DFT results

Rh4Ni5, (100) film, about 8 Å thick ({110} on the underlying cubic axes), with Co for the outermost Ni by r2SCAN → density of states within about 0.2 eV of the Fermi level 1.024 states/eV per atom, spin polarisation near the Fermi level -56.49 %, largest spin moment on one atom 2.221 μB
CaSb₂F₁₂ [P1̄], ultrathin sheet, number of layers: 1 by r2SCAN+D3(BJ) → ionization potential 11.32 eV
YCoAl₂, (001)-cut slab, approximately 14 Å thick, with Ge on the outermost Al sites by r2SCAN → calculated band gap 0.00 eV
Sc₉Ni₃PtAu₅ [Cm], small pair separation by r2SCAN (remark: doubtful: the cells may differ in a second way, such as a distortion that only some of them made, so their differences needn't come from the stated change) → density of states within about 0.4 eV of the Fermi level 0.646 states/eV per atom, interaction energy of the pair (negative for attraction) 0.062 eV